Computed values

We ran r2SCAN on the H(i)-Si(Hf) associate in monoclinic HZO [#7] (polar orthorhombic phase, Hf and Zr in alternate (001) planes, charge +1, C1 symmetry, local vibrational mode: the 2nd highest of 2, a bend or wag of H across its bond to O) (remark: the structure may be metastable in r2SCAN) and found that its isotope shift of the harmonic wavenumber (D in place of the defect's H) is -308.0 cm-1, its harmonic H/D wavenumber ratio (D in place of the defect's H) is 1.353 and its isotope shift of the harmonic wavenumber (¹⁸O in place of ¹⁶O at an O 0.98 Å from the defect's H) is -3.4 cm-1.

We ran r2SCAN on the Ta(Mo)-N(S) associate in 2H-molybdenum disulphide (2H polytype, at the measured lattice, charge 0, Cs symmetry, local vibrational mode: the 2nd highest of 4) and found that its isotope shift of the harmonic wavenumber (¹⁵N in place of ¹⁴N at the defect's N) is -18.1 cm-1.

We ran r2SCAN on the O(i)-N(C) associate in 4H-silicon carbide [#186] (4H polytype, charge +1, Cs symmetry, local vibrational mode: the 2nd highest of 2, in a phonon gap) (remark: its lab check passed, but had no case like this) and found that its isotope shift of the harmonic wavenumber (¹⁵N in place of ¹⁴N at the defect's N) is -11.6 cm-1.

When the Li(Ga)-Ca(Ga) associate in gallium(III) nitride (charge -2, Cs symmetry, local vibrational mode: the highest of 5 found about its light atoms, mainly a stretch of N-Li, in a phonon gap) is calculated with r2SCAN (remark: its lab check passed, but had no case like this; the defect has a further local mode, which wasn't calculated; further local modes may be missing), the isotope shift of the harmonic wavenumber (⁶Li in place of ⁷Li at the defect's Li) is 5.9 cm-1 and the isotope shift of the harmonic wavenumber (¹⁵N in place of ¹⁴N at an N 2.02 Å from the defect's Li) is -6.9 cm-1.